Calculated properties

| Compound | Space group | System | Theory | Remark | Result |
|---|---|---|---|---|---|
| a-HfO2 with OH coverage of 6.7 nm⁻² | - | surface O atom (bonded to 2 Hf, and to Si of the adsorbate; 1.3 Å below the adsorbate-free surface's top heavy atom) beside intact adsorbed SiMeCl3, areal coverage of 0.84 per square nanometer | PBEsol ΔSCF on r2SCAN+rVV10 geometries | its lab check passed, but had no case like this; one small patch, and a learned potential made the glass; at best metastable, as a reacted form is lower; a bond of the surface opens | core-level O 1s binding energy (from the vacuum level of the adsorbate-free surface, calibrated to one measured line) 535.91 eV; core-level O 1s binding-energy shift (relative to the substrate's own line) 1.40 eV |
| gas-phase dissociation Zr(NHMe)(NMe2)3 → Zr(NMe2)3 + NHMe | - | - | PBE0-D3(BJ)//ωB97X-D3(BJ) | not checked against measurements | bond dissociation energy at 0 K 3.84 eV |
| step HCl* → Cl* + H* on the Si-terminated CoSi2(111) surface with a Cl precoverage of 9.9 nm⁻² | - | lateral cell area: 1.12 nm² | rev-vdW-DF2 | this method missed its lab check on clean surfaces' barriers; the layer has a lower arrangement that the search missed; the surface itself rearranges; counts from the reactant's rearranged layer; may include a further rebuilding of the surface | energy of the transition state relative to the gas-phase reactant 0.86 eV; energy of the transition state less that on the clean surface, both relative to the gas 0.86 eV |
| sapphire (Al2O3) | - | C substituting for O next to the Cu interstitial, ground-state structure at each charge state q | DD-r2SCAN | the supercell may bias an open shell's anisotropy; not checked against measurements | slope of the formation energy with tensile biaxial strain in the (001) plane (charge 0) -278 meV/%; slope of the formation energy with tensile strain under uniaxial stress along [100] (charge 0, minimum over orientations) -119 meV/%; slope of the formation energy with tensile strain under uniaxial stress along [100] (charge 0, maximum over orientations) -74 meV/% |
| LiF(100) | - | ligand transfer F* + In(CH3)3 → CH3* + InF(CH3)2, which hands CH3 to a top Li atom (originally bonded to 5 F), 1.18 nm² cell | r2SCAN+rVV10 | - | zero-point correction to the adsorption energy before reaction 0 eV |
| HCN* on Al/Co-terminated CoAl(110) precovered with 2.2 I*/nm² | - | lateral cell area: 0.91 nm² | r2SCAN+rVV10//rev-vdW-DF2 | the same calculation in rev-vdW-DF2 missed its lab check on clean surfaces; the slab's lower magnetic state isn't used | adsorption energy (negative if bound) -2.79 eV; change in adsorption energy from the clean surface (positive if weaker) -0.12 eV |
| pristine GaAs (110) facet | - | F atom (bonded to W; one of 6 alike) of intact adsorbed WF6, areal coverage of 0.74 per square nanometer | r2SCAN on r2SCAN+rVV10 geometries | - | Bader charge of F (ground state) -0.69 e; range of the initial-state F 1s shifts over the like atoms (highest less lowest) 0.42 eV |
| gaseous PtH(CH2CHCH2)2Cl | - | - | ωB97X-D3(BJ) | a species has a lower, rearranged form | dipole moment 5.89 D |
| Ge | - | W at a substitutional site, at the measured lattice, charge 0, spin 1, about Td symmetry, nucleus: Ge with 4 Ge at 2.45 Å, 4.03 Å from the atom with the most spin, mean of 12 alike | HSE06 hybrid DFT | - | net spin on the atom (in its Voronoi cell) 0.014 electrons; net s spin on the atom (in its PAW sphere) 0.004 electrons; net p spin on the atom (in its PAW sphere) 0.007 electrons |
| bare Ru(0001) substrate | - | ordered monolayer of the phosphonic acid C12H11O3P (R-PO(OH)2 → RPO3H* + ½ H2, R = biphenyl-4-yl), molecules packed at 3.97 per nm², 2 to a cell | rev-vdW-DF2 | - | mean number of bonds to the surface 2.5 per molecule |
| adsorbate-free Rh(111) | - | band of the C-H stretch of CH3 bonded to N (the higher in wavenumber of 2 such; 2 modes per cell) at the reacting site after the step SiMe3(NMe2) → SiMe3* + NMe2*, A_cell = 1.0 nm² | r2SCAN+rVV10 | not checked against measurements; the product may have lower forms | infrared intensity (per cell, field normal to the surface) 32 km/mol |
| the aqueous cleavage of the Si-O bond of Si(OH)2F-OSiH3 (a cluster model of SiO2) by HF2⁻ | - | 1 further explicit water, etchant at 1 mol/L, associative path | LC-ωPBE-D3(BJ)/SMD//B3LYP-D4 | this method missed its lab check; with so few waters the separated reactants lie too high, so the etchant seems too reactive | Gibbs energy of the reactant complex relative to the separated reactants (25 °C) 7.8 kJ/mol; Gibbs energy of the first transition state relative to the separated reactants (Si-F forms, 25 °C) 29.3 kJ/mol; Gibbs energy of the intermediate relative to the separated reactants (adduct, 25 °C) 13.3 kJ/mol; Gibbs energy of the second transition state relative to the separated reactants (Si-O breaks and H transfer, 25 °C) 40.0 kJ/mol; Gibbs energy of the product complex relative to the separated reactants (25 °C) -5.7 kJ/mol |
| amorphous 2:1:3 indium-gallium-zinc oxide | - | Zn atom (bonded to 4 O at 1.90 to 2.06 Å), defect-free quenched configuration #4 | HSE06 on r2SCAN geometries | such values missed their lab check; a learned potential made the glass | quadrupole coupling C_Q of ⁶⁷Zn 11.7 MHz |
| ZnO (P63mc) with Ti on 6.25% of the Zn sites (2.6×10²¹ cm⁻³) | - | periodic array of neutral dopants, at the undoped r2SCAN lattice, site symmetry m, no spin-orbit coupling | LAK on r2SCAN geometries | not checked against measurements; another form is close in energy, and other methods may prefer it | mean energy of the minority-spin Ti d level in the conduction band (above the valence band edge) 4.27 eV; bottom of the minority-spin Ti d level in the conduction band (above the valence band edge) 3.94 eV; top of the minority-spin Ti d level in the conduction band (above the valence band edge) 4.54 eV; filling of the minority-spin Ti d level in the conduction band 0.0 %; share on Ti of the minority-spin Ti d level in the conduction band 75 % |
| rutile SnO2 | P4_2/mnm | Ta substituting for Sn next to Zn substituting for Sn, ground-state structure at each charge state q | HSEsol | not checked against measurements | relaxation volume (charge -1, Fermi level at the valence band top) -0.5 Å³; relaxation volume (charge -1, Fermi level at the conduction band bottom) -9.0 Å³; slope of the formation energy with tensile biaxial strain in the (001) plane (charge -1, Fermi level at the valence band top) -20 meV/%; slope of the formation energy with tensile strain under uniaxial stress along [100] (charge -1, Fermi level at the valence band top) -4 meV/% |
| cubic Y2O3 | Ia-3 | Ge substituting for Y, on Y bonded to 6 O at 2.28 Å on average, magnetization 0 μB per cell at charge -1 and 1 μB per cell at charge -2, not the lowest-energy form at charge -1 | HSE06 hybrid DFT | such energies were too low in their lab check | vertical photoionization energy (electron release from charge -2) 2.23 eV |